Compound  Symmetry  Case  Method  Remark  Result
Mg4Cu5Zn  P4/mmm  neutral Mg-on-Zn antisite, 40-atom cell  r2SCAN+D3(BJ)-ATM  -  electronic density of states near the Fermi level (within about 0.4 eV) 0.273 states/eV per atom
YPd6Cu6  No. 12  -  GGA-PBEsol  -  electronic density of states near the Fermi level (within about 0.4 eV) 0.339 states/eV per atom
V2Ni10AsP  I4/mmm  -  HSE  -  electronic density of states near the Fermi level (within about 0.4 eV) 0.279 states/eV per atom; spin polarization ratio near the Fermi energy 42.13 %; largest on-site spin moment 1.623 Bohr magnetons
AgCu2O4  No. 15  substitutional Zn on the Cu site, 1 of 8 replaced  r²SCAN  -  electronic density of states near the Fermi level (within about 0.4 eV) 0.351 states/eV per atom
Ru2GaB  C2/c  Pt substituting for Ru, 1 in 12  rev-vdW-DF2  -  electronic density of states near the Fermi level (within about 0.4 eV) 0.471 states/eV per atom
GaGe2Sb  No. 122  neutral antisite Ga on the Sb sublattice, 32-atom host supercell  optB88-vdW  -  electronic density of states near the Fermi level (within about 0.4 eV) 0.183 states/eV per atom
RuCoNi2  No. 187  substitutional Cu on the Ru site, Cu doping level: 25%  HSE  doubtful: the cell isn't fully relaxed  electronic density of states near the Fermi level (within about 0.4 eV) 0.327 states/eV per atom; spin polarization ratio near the Fermi energy -2.32 %; total magnetic moment per cell 16.58 Bohr magnetons; largest on-site spin moment 2.279 Bohr magnetons
YNi11Si  C2/m  neutral Si-on-Ni antisite (next to 8 Ni and 2 Si), 26-atom cell  HSE  -  electronic density of states near the Fermi level (within about 0.4 eV) 0.261 states/eV per atom; spin polarization ratio near the Fermi energy -3.37 %; total magnetic moment per cell 13.41 Bohr magnetons; largest on-site spin moment 1.038 Bohr magnetons
Pd3Ni3Sn2  Pmmm  -  r2SCAN+rVV10  -  electronic density of states near the Fermi level (within about 0.4 eV) 0.670 states/eV per atom
PuAl3  Pm-3m  neutral Al interstitial, 32-atom cell  GGA-PBEsol  -  electronic density of states near the Fermi level (within about 0.4 eV) 1.222 states/eV per atom; total magnetic moment per cell 0.000 Bohr magnetons; largest on-site spin moment 4.861 Bohr magnetons
SrInB2O6  No. 148  substitutional Cd on the In site, 1 of 4 replaced  HSE  -  electronic density of states near the Fermi level (within about 0.4 eV) 0.285 states/eV per atom
Mg5GaSn  No. 123  -  TPSS  doubtful  electronic density of states near the Fermi level (within about 0.4 eV) 0.281 states/eV per atom